We ran MS-PBEl on Cs$_2$Li$_2$SiO$_4$ (P$\bar{1}$) (remark: doubtful: it includes the strain energy of another functional's geometry) and found that its heat of formation is -2.14 eV/atom.

We ran HSE06 on Ag$_2$In$_3$Sn$_3$ (C222) and found that its heat of formation is 0.09 eV/atom.

When InVO4 (I41/a) is calculated with BEEF-vdW, the heat of formation is -2.02 eV/atom.

We ran PET-OMat-S (machine-learned potential) on AgCu$_2$Al$_2$In$_2$ (Amm2) and found that its heat of formation is 0.08 eV/atom.

When Zr$_3$Nb$_2$N$_5$ (C2/m) is calculated with HSE06 (remark: doubtful: it includes the strain energy of another functional's geometry), the heat of formation is -1.54 eV/atom.

When Zr5Pt (Cmmm) is calculated with r2SCAN, the heat of formation is -0.35 eV/atom.

When CaRuIrSi2 (I-4m2) is calculated with r2SCAN, the heat of formation is -0.93 eV/atom.

We ran AM05 on TiNb$_3$Co$_8$Al$_4$ (Pm$\bar{3}$m) (remark: doubtful: it includes the strain energy of another functional's geometry) and found that its heat of formation is -0.44 eV/atom.

When Ba$_3$In$_2$AsP$_3$ (Cm) is calculated with SevenNet-0 (machine-learned potential), the heat of formation is -0.81 eV/atom.

When Ag$_3$PtAu$_4$Al$_8$ (P1) is calculated with PET-OMat-S (machine-learned potential), the heat of formation is -0.34 eV/atom.

We ran PBEsol on ZrMoHfTaC$_2$N$_2$ (C2/m) and found that its heat of formation is -1.04 eV/atom.

We ran r2SCAN+SOC on Y$_6$AlSb$_2$ (P$\bar{6}$2m) (remark: doubtful: it includes the strain energy of another functional's geometry) and found that its heat of formation is -0.75 eV/atom.

We ran r2SCAN+D4 on LaAu4AgGa2 (R-3m) and found that its heat of formation is -0.41 eV/atom.

We ran vdW-DF-cx on AgNCO (R-3) (remark: doubtful: it includes the strain energy of another functional's geometry) and found that its heat of formation is 0.38 eV/atom.

We ran r2SCAN on Lu$_6$Al$_2$N (Fm$\bar{3}$m) and found that its heat of formation is -0.64 eV/atom.

When Sn$_{14}$SiC (I$\bar{4}$2m) is calculated with r2SCAN, the heat of formation is 0.24 eV/atom.

When TiW8 (I4/mmm) is calculated with PET-OMAD-S (machine-learned potential), the heat of formation is -0.05 eV/atom.

We ran PBEsol on Mg$_4$Zn$_2$S$_4$TeSe (Cm) and found that its heat of formation is -1.08 eV/atom.

When Hf$_2$Ni$_2$Ga (P4/mbm) is calculated with PBEsol, the heat of formation is -0.58 eV/atom.

We ran r2SCAN on LiAgCu$_{16}$ (C2/m) and found that its heat of formation is 0.02 eV/atom.

When Cs$_2$PuO$_2$Br$_4$ (C2/m) is calculated with MACE-MPA-0 (machine-learned potential), the heat of formation is -2.09 eV/atom.

When LaRh$_2$Zn$_5$ (Immm) is calculated with HSE06 (remark: doubtful: it includes the strain energy of another functional's geometry), the heat of formation is -0.49 eV/atom.

In the lab, GeO2 (phase not stated) shows a formation enthalpy of -538 kJ/mol (298 K). When GeO$_2$ (C2/m) is calculated with SevenNet-0 (machine-learned potential), the heat of formation is -1.63 eV/atom.

When HfZrCl$_4$Br$_4$ (P2) is calculated with r2SCAN+D3(BJ), the heat of formation is -1.99 eV/atom.

When ZnIn$_2$S$_4$ (P$\bar{4}$2m) is calculated with PET-OMat-S (machine-learned potential), the heat of formation is -0.64 eV/atom.

When SrCaMgAsSb (Cmc2$_1$) is calculated with PET-MAD-S 1.6 (machine-learned potential), the heat of formation is -1.21 eV/atom.

We ran r2SCAN+rVV10 on La$_3$CrAlS$_7$ (P6$_3$) and found that its heat of formation is -2.11 eV/atom.

We ran MACE-MPA-0+D3(BJ) (machine-learned potential) on Na$_2$SrO$_2$ (P$\bar{3}$m1) and found that its heat of formation is -2.04 eV/atom.

When NaAg2TlSe2 (P-3m1) is calculated with SevenNet-0 (machine-learned potential), the heat of formation is -0.43 eV/atom.

When Rb$_2$MnI$_6$ (Fm$\bar{3}$m) is calculated with WC (remark: doubtful: it includes the strain energy of another functional's geometry), the heat of formation is -1.01 eV/atom.

When Ba3FeSb2O6 (P-3m1) is calculated with HSE06 (remark: not the ground state; doubtful: it includes the strain energy of another functional's geometry), the heat of formation is -1.90 eV/atom.

When MgCd$_2$ZnS$_4$ (P$\bar{4}$2m) is calculated with SCAN+rVV10, the heat of formation is -1.05 eV/atom.